gaseous PdI2, name: palladium diiodide; ωB97M-V without VV10//ωB97X-D3(BJ); electric dipole moment 2.46 D